Calculated properties

formula & method & free energy of segregation to grain boundaries [eV] & segregation energy at the deepest site [eV] & volume added per dissolved atom [Å³] \\
\hline
Y in the Cu matrix (T = 450 K) & r²SCAN & -1.475 & -1.650 & 16.639 \\
Nb in hcp Co at 850 K & r²SCAN & -0.311 & -0.429 & 7.050 \\
Se in the Mo matrix (T = 750 K) & r²SCAN & -1.430 & -1.948 & -0.673 \\
Hg in the Cu matrix (T = 650 K) & r²SCAN & -0.519 & -0.887 & 9.758 \\
Sn solute in hcp Co at 700 K & r²SCAN & -0.324 & -0.574 & 9.268 \\
Pb in Cu at 700 K & r²SCAN & -0.864 & -1.330 & 14.297 \\
Pt in the Ir matrix (T = 450 K) & r²SCAN & -0.309 & -0.493 & 1.042 \\
Cd in Au at 850 K & r²SCAN & -0.244 & -0.152 & 1.862 \\
Ca in the Mo matrix (T = 550 K) & r²SCAN & -1.475 & -1.800 & 5.924 \\
Si in the W matrix (T = 900 K) & r²SCAN & -1.421 & -2.235 & -3.305 \\
Sc solute in hcp Co at 850 K & r²SCAN & -0.581 & -0.637 & 8.650 \\
V in the Mo matrix (T = 500 K) & r²SCAN & -0.024 & -0.021 & -2.450 \\
Ru in the Mo matrix (T = 650 K) & r²SCAN & -0.960 & -1.435 & -1.913 \\
Ti in the Ta matrix (T = 900 K) & r²SCAN & -0.387 & -0.506 & -1.028 \\
Hg in the Al matrix (T = 500 K) & r²SCAN & -0.433 & -0.595 & 7.313 \\
Fe in Cu at 450 K & r²SCAN & -0.131 & -0.138 & 1.298 \\
Te in Mo at 500 K & r²SCAN & -1.384 & -1.791 & 3.856 \\
Al in the Ag matrix (T = 450 K) & r²SCAN & -0.137 & -0.236 & -2.461 \\
S in the Al matrix (T = 600 K) & r²SCAN & -1.070 & -1.347 & 6.942 \\
H in the Cu matrix (T = 850 K) & r²SCAN & -0.201 & -0.298 & 2.887 \\
Sr in Au at 600 K & r²SCAN & -0.944 & -1.184 & 14.754 \\
O in the Ru matrix (T = 400 K) & r²SCAN & -1.344 & -1.629 & 11.207 \\
K in Mo at 400 K & r²SCAN & -2.290 & -2.645 & 6.339 \\
Y in the Rh matrix (T = 850 K) & r²SCAN & -1.248 & -1.507 & 9.487 \\